Within DFT-r2SCAN, La2Ru3Ir in R-3m is found to have an absorption of a small sphere in water (400 to 700 nm) of 13 μm²/μm³ and an absorption of a small sphere in water (700 to 1350 nm) of 2.6 μm²/μm³.
Within DFT-r2SCAN, Mg2Ni3Rh in P63/mmc is found to have an absorption of a small sphere in water (400 to 700 nm) of 16 μm²/μm³ and an absorption of a small sphere in water (700 to 1350 nm) of 4.4 μm²/μm³.
Within DFT-r2SCAN, LaPt3As in I4mm is found to have an absorption of a small sphere in water (400 to 700 nm) of 15 μm²/μm³ and an absorption of a small sphere in water (700 to 1350 nm) of 5.6 μm²/μm³.
Within DFT-r2SCAN, HfAuAl2 in P4/mmm is found to have an absorption of a small sphere in water (400 to 700 nm) of 14 μm²/μm³ and an absorption of a small sphere in water (700 to 1350 nm) of 6.9 μm²/μm³.
Sr6Ag16N in Im-3m was studied in DFT-r2SCAN, where its absorption of a small sphere in water (400 to 700 nm) equals 37 μm²/μm³ and its absorption of a small sphere in water (700 to 1350 nm) equals 5.1 μm²/μm³.
MgZr2Ni9 in P4/mmm was studied in DFT-r2SCAN, where its absorption of a small sphere in water (400 to 700 nm) equals 10 μm²/μm³ and its absorption of a small sphere in water (700 to 1350 nm) equals 2.1 μm²/μm³.
Within DFT-r2SCAN, Sc2MgPt3 in P4/mmm is found to have an absorption of a small sphere in water (400 to 700 nm) of 32 μm²/μm³ and an absorption of a small sphere in water (700 to 1350 nm) of 4.7 μm²/μm³.
Within DFT-r2SCAN, Y2Rh4ZnGe3 in P-4m2 is found to have an absorption of a small sphere in water (400 to 700 nm) of 20 μm²/μm³ and an absorption of a small sphere in water (700 to 1350 nm) of 5.9 μm²/μm³.
Within DFT-r2SCAN, Sc8CSe4S3 in R-3m is found to have an absorption of a small sphere in water (400 to 700 nm) of 23 μm²/μm³ and an absorption of a small sphere in water (700 to 1350 nm) of 12 μm²/μm³.
Within DFT-r2SCAN, Ca5Pt2Ag in I4/mcm is found to have an absorption of a small sphere in water (400 to 700 nm) of 36 μm²/μm³ and an absorption of a small sphere in water (700 to 1350 nm) of 6.9 μm²/μm³.
Within DFT-r2SCAN, Sc4MgCu2Au in R-3m is found to have an absorption of a small sphere in water (400 to 700 nm) of 23 μm²/μm³ and an absorption of a small sphere in water (700 to 1350 nm) of 8.3 μm²/μm³.
Rh4ZnAl3 in I4/mmm was studied in DFT-r2SCAN, where its absorption of a small sphere in water (400 to 700 nm) equals 16 μm²/μm³ and its absorption of a small sphere in water (700 to 1350 nm) equals 6.2 μm²/μm³.
Within DFT-r2SCAN, MgIr3P2 in C2/m is found to have an absorption of a small sphere in water (400 to 700 nm) of 12 μm²/μm³ and an absorption of a small sphere in water (700 to 1350 nm) of 4.2 μm²/μm³.
LiPtIn2 in Fm-3m was studied in DFT-r2SCAN, where its absorption of a small sphere in water (400 to 700 nm) equals 18 μm²/μm³ and its absorption of a small sphere in water (700 to 1350 nm) equals 7.8 μm²/μm³.
Within DFT-r2SCAN, Au7Al3 in P63mc is found to have an absorption of a small sphere in water (400 to 700 nm) of 15 μm²/μm³ and an absorption of a small sphere in water (700 to 1350 nm) of 3.5 μm²/μm³.
Within DFT-r2SCAN, Y2Ir2In3 in C2/m is found to have an absorption of a small sphere in water (400 to 700 nm) of 15 μm²/μm³ and an absorption of a small sphere in water (700 to 1350 nm) of 6.4 μm²/μm³.
Within DFT-r2SCAN, Ti2RhSn in P4/mmm is found to have an absorption of a small sphere in water (400 to 700 nm) of 17 μm²/μm³ and an absorption of a small sphere in water (700 to 1350 nm) of 5.3 μm²/μm³.
Ba2AgAu4Ge3 in P-4m2 was studied in DFT-r2SCAN, where its absorption of a small sphere in water (400 to 700 nm) equals 21 μm²/μm³ and its absorption of a small sphere in water (700 to 1350 nm) equals 7.5 μm²/μm³.
Ca3LaGa2 in Pmc21 was studied in DFT-r2SCAN, where its absorption of a small sphere in water (400 to 700 nm) equals 25 μm²/μm³ and its absorption of a small sphere in water (700 to 1350 nm) equals 5.5 μm²/μm³.
Y2Ni3CuSi4 in P-4m2 was studied in DFT-r2SCAN, where its absorption of a small sphere in water (400 to 700 nm) equals 20 μm²/μm³ and its absorption of a small sphere in water (700 to 1350 nm) equals 7.6 μm²/μm³.
Ni2PtSe6 in C2/m was studied in r2SCAN+rVV10, where its absorption of a small sphere in water (400 to 700 nm) equals 16 μm²/μm³ and its absorption of a small sphere in water (700 to 1350 nm) equals 5.0 μm²/μm³.
Within DFT-r2SCAN, Y3Ir3In2Sn in Amm2 is found to have an absorption of a small sphere in water (400 to 700 nm) of 15 μm²/μm³ and an absorption of a small sphere in water (700 to 1350 nm) of 6.3 μm²/μm³.
Ti3Mo2Pt in Cmmm was studied in DFT-r2SCAN, where its absorption of a small sphere in water (400 to 700 nm) equals 12 μm²/μm³ and its absorption of a small sphere in water (700 to 1350 nm) equals 3.7 μm²/μm³.
Within DFT-r2SCAN, LaInGaSn in Pmmm is found to have an absorption of a small sphere in water (400 to 700 nm) of 14 μm²/μm³ and an absorption of a small sphere in water (700 to 1350 nm) of 3.3 μm²/μm³.